Calculated properties

Formula	Space group	Case	Method	Remark	Result	lab value
InBP₂ (112̄0) surface	R3m, no. 160	9.1 Å thick	revPBE	-	ionization potential (IP) 4.64 eV	-
intermetallic Mo₃Ni (111) surface	Pm3̄m, no. 221	6.6 Å thick	GGA-PBEsol	-	density of states within about 0.2 eV of the Fermi energy 1.304 states/eV per atom	-
CdSnI3Br	Cm	sheet, 1 layer	rev-vdW-DF2	doubtful	ionization potential (IP) 6.03 eV	-
ordered PbGe₀.₅Sn₀.₅	R3m, no. 160	-	LDA	-	density of states within about 0.4 eV of the Fermi energy 0.231 states/eV per atom	-
LiAgF4	P21/c	(001) surface, 8.1 Å film	rev-vdW-DF2	-	E_vac − E_CBM 8.23 eV	-
silver indium selenide (100) surface	P4/nmm, no. 129	7.9 Å thick	PBEsol+D3(BJ)	-	calculated band gap 0.17 eV	bulk AgInSe2 (chalcopyrite, I-42d): band gap = 1.24 eV (300 K)
VReS₃Te	Pmn2₁, no. 31	atomically thin sheet, 1-layer slab	PBE+rVV10L	doubtful	ionization potential (IP) 4.69 eV	-
fluorite-type SrCl2	Fm-3m	Lu substituting for Sr, 1 in 16	GGA-PBEsol	-	ΔE_sub 3.36 eV	-
Na₂SrCdSb₂ (sodium strontium cadmium antimonide)	Pmc2₁, no. 26	point defect V(Sb)× (next to 2 Cd, 6 Na and 1 Sr), supercell of 24 atoms	LDA	doubtful	total spin magnetic moment of the cell 0.265 μB; largest single-site spin moment (m_max) 0.047 μB	-
SnHfZnMgO₆	R3, no. 146	-	GGA-PBEsol	-	directional harmonic mean hole mass ⟨1/m_h*⟩⁻¹ 2.597 m₀; G_VRH 84.43 GPa; polycrystalline Young's modulus (Hill) 218.3 GPa; c11 305.2 GPa; c12 132.1 GPa; c13 114.3 GPa	-
aluminium chloride	C2/m, no. 12	atomically thin sheet, 3L	PBE+D4	-	calculated min. direct gap 5.248 eV	-
Cu₂Cd₃Sn₃O₈ (copper cadmium tin oxide)	C2, no. 5	point defect Ag(Sn) (site 2 of 2), 1 of 6 replaced	GGA-PBEsol	-	ΔE_sub 1.27 eV	-
intermetallic La₂ThIr₃Cd₃	Amm2, no. 38	-	r²SCAN	-	ρ_calc 11.49 g/cm³; mean distance to the closest neighbouring atom 2.891 Å; a-axis length 4.080 Å; unit-cell parameter b 13.05 Å; cell parameter along the c axis 7.725 Å; mean nearest-neighbour (NN) distance of thorium for a coordination number of 11 3.220 Å	-
Nb₃Ta₂CN₄ (110) surface	I4/mmm, no. 139	8.8 Å thick	GGA-PBEsol	-	mean distance to the closest neighbouring atom 2.146 Å; z_max − z_min of the slab's atomic positions 6.957 Å; smallest interatomic separation 2.076 Å	-
ordered Hf₀.₆Zr₀.₄N	Immm, no. 71	point defect C(N) (site 3 of 3), 10% C-doped	GGA-PBEsol	-	density of states within about 0.4 eV of the Fermi energy 0.293 states/eV per atom	-
Ba₃P₄ (barium phosphide)	Fdd2, no. 43	-	HSE06@PBE	-	calculated band gap 1.08 eV	-